{"compound": "PbCNi3", "space_group": "Pm-3m", "system": "on the lattice of MgCNi3", "method": "r2SCAN", "magnetic moment [Bohr magnetons per atom]": 0.00}
{"compound": "CsCoAs3O9", "space_group": "#1", "method": "r2SCAN", "magnetic moment [Bohr magnetons per atom]": 0.21}